Simulation summary

MnZnCuCaSe4 (I-4) by r2SCAN meta-GGA → maximum local magnetic moment 4.16 Bohr magnetons, volume magnetization μ0M 0.25 T, abs((N_↑ − N_↓)/(N_↑ + N_↓)) at EF 100 %, FM stabilisation energy against the most favourable competing order 47 meV per magnetic atom
Ti3Ta3Mn6Ge5Si (Amm2) by r2SCAN meta-GGA → net magnetic moment μ 0.9 μB per atom
HfMoRu intermetallic (Pmma) by r2SCAN meta-GGA → theoretical density 12.64 g/cm³, decomposition energy ΔEd (compound minus competing phases) 81 meV/atom, crystal binding energy relative to isolated atoms 6.59 eV/atom, electronic density of states at the Fermi level N(EF) 0.27 per eV per atom
Sr2Th4H13 (strontium thorium hydride) (Pmmm) by r2SCAN meta-GGA → compression modulus 77 GPa
SnZn2SiN4 (Pc) by r2SCAN+rVV10 → cell volume per atom 12 Å³ per atom
CuMn3F8 (C2/m), (001) surface by r2SCAN+U → WF 6.4 eV
Mo7B2 (molybdenum boride) (C2/m) by r2SCAN meta-GGA → cell volume per atom 13 Å³ per atom
SnIrO4 (tin iridium oxide) (I4_1md) by r2SCAN+rVV10 → theoretical density 9.15 g/cm³, decomposition energy ΔEd (compound minus competing phases) 67 meV/atom, crystal binding energy relative to isolated atoms 5.15 eV/atom, electronic density of states at the Fermi level N(EF) 0.13 per eV per atom
B2S3 (Cc) by r2SCAN meta-GGA → theoretical density 1.00 g/cm³, decomposition energy ΔEd (compound minus competing phases) 39 meV/atom, crystal binding energy relative to isolated atoms 4.71 eV/atom [experimental value: B2S3 (phase not stated): density 1.93 g/cm³, cohesive energy 4.4 eV per atom (heats of formation)]
BaMn3Se4 (barium manganese selenide) (P3_121) by r2SCAN meta-GGA → net magnetic moment μ 0.0 μB per atom
Hg2GeSiAs4 (I-4) by r2SCAN+rVV10 → theoretical density 6.81 g/cm³, decomposition energy ΔEd (compound minus competing phases) 43 meV/atom, crystal binding energy relative to isolated atoms 2.84 eV/atom, electronic density of states at the Fermi level N(EF) 0.00 per eV per atom
CsNiO2 (cesium nickel oxide) (I-42d) by r2SCAN+U → G 27 GPa, Young's modulus 71 GPa
SiB12C2 (Cm) by r2SCAN meta-GGA → theoretical density 2.65 g/cm³, decomposition energy ΔEd (compound minus competing phases) 22 meV/atom, crystal binding energy relative to isolated atoms 6.35 eV/atom
ScCo5Si2 (P4/mmm), double counting: fixed, bands: pbesol, kelvin: 600 by PBEsol+DMFT at 600 K with a fixed double counting → magnetic-ion contribution to the states at the poorer edge of the DMFT gap (0 if there is no gap or a wide band sets it) 0.00 %
RbLu(NO3)4 (P-421c) by HSE06 hybrid DFT → cell volume per atom 17 Å³ per atom
Sc2MgON2 (P2_1/m) by r2SCAN meta-GGA → theoretical density 4.01 g/cm³, decomposition energy ΔEd (compound minus competing phases) 88 meV/atom, crystal binding energy relative to isolated atoms 6.05 eV/atom
TiAs (titanium arsenide) (P6_3/mmc), (10-10) surface plane by GGA-PBEsol → γ_surf 1.3 J/m²
LuFe4Si2 (lutetium iron silicide) (Pnnm) by r2SCAN meta-GGA → cell volume per atom 14 Å³ per atom
CeTm2O4 (cerium thulium oxide) (I4/mmm) by r2SCAN+U (remark: 4f moments left out; the magnetic order is undecided) → maximum local magnetic moment 1.10 Bohr magnetons, volume magnetization μ0M 0.16 T, abs((N_↑ − N_↓)/(N_↑ + N_↓)) at EF 42 %, FM stabilisation energy against the most favourable competing order 0.0 meV per magnetic atom
Cu2SiO6Se (P-1) by r2SCAN+rVV10 → maximum local magnetic moment 0.60 Bohr magnetons, volume magnetization μ0M 0.00 T, FM stabilisation energy against the most favourable competing order -47 meV per magnetic atom
PbY2ZrO6 (lead yttrium zirconium oxide) (R3) by r2SCAN meta-GGA → formation energy -3.2 eV/atom
CrYSbO6 (P-31c) by r2SCAN+U → theoretical density 5.42 g/cm³, decomposition energy ΔEd (compound minus competing phases) 51 meV/atom
MgOs2O6 (magnesium osmium oxide) (P321), (11-21) surface plane by r2SCAN meta-GGA → γ_surf 1.6 J/m²
ZrB3 (zirconium boride) (R-3m) by r2SCAN meta-GGA → cell volume per atom 10 Å³ per atom